Simulation summary

CaP₂Pt₇Sb₂ [I4/mmm, tetragonal], indium replacing antimony (InSb), 1 in every 4 substituted
functional: HSE06
D(E) averaged from about 0.4 eV below to about 0.4 eV above EF: 0.288 states/eV per atom

In₄Ir₃Rh [I4/mmm, tetragonal], neutral indium on the iridium site (InIr) (14-fold site), calculated in a cell of 32 atoms
functional: r2SCAN+SOC
D(E) averaged from about 0.4 eV below to about 0.4 eV above EF: 0.490 states/eV per atom

HfLa₆Sc₂ [Immm, orthorhombic]
functional: LDA (VWN)
D(E) averaged from about 0.4 eV below to about 0.4 eV above EF: 1.651 states/eV per atom

Cs₂I₆NaV [P-3m1, trigonal], neutral argon interstitial (Arᵢ), calculated in a cell of 30 atoms
functional: r2SCAN+D3(BJ)-ATM
remark: doubtful: the cells may be in different spin or electronic states, so their differences needn't come from the stated change
D(E) averaged from about 0.4 eV below to about 0.4 eV above EF: 0.109 states/eV per atom

AuPd₅Sr₈ [I-4, tetragonal], barium replacing strontium (BaSr) (next to 1 Au and 2 Pd), 1 in every 16 substituted
functional: r2SCAN+SOC
D(E) averaged from about 0.4 eV below to about 0.4 eV above EF: 0.465 states/eV per atom

W [Im-3m], La substituting for W, 6.25% La
functional: HSE06
D(E) averaged from about 0.4 eV below to about 0.4 eV above EF: 0.403 states/eV per atom

Hf6Ta2Si2GeC [C2]
functional: HISS
D(E) averaged from about 0.4 eV below to about 0.4 eV above EF: 0.296 states/eV per atom
ΔE_mix vs. Aem2 Hf₃TaSiGe and Aem2 Hf₃TaSiC: 53.88 meV per atom

LiMgPd₉W [I4/mmm, tetragonal]
functional: HISS
D(E) averaged from about 0.4 eV below to about 0.4 eV above EF: 0.383 states/eV per atom
ΔE_mix vs. P4/mmm Mg₂WPd₉ and P4/mmm Li₂WPd₉: 2.607 meV per atom